DFT results

When (Al, P)-codoped t-Hf$_{0.5}$Zr$_{0.5}$O$_2$ (P42/nmc) with dopants on 3.12% and 3.12% of cation sites, respectively (fully relaxed Hf$_{15}$Zr$_{15}$AlPO$_{64}$ supercell, one special quasi-random structure) is calculated with DFT (LDA) (remark: not checked against measurements; the tetragonal cell is distorted, and is tetragonal only on average), the minimum pseudocubic lattice parameter is 5.009 Å, the length of the middle pseudocubic axis is 5.014 Å and the largest of the three pseudocubic cell lengths is 5.097 Å.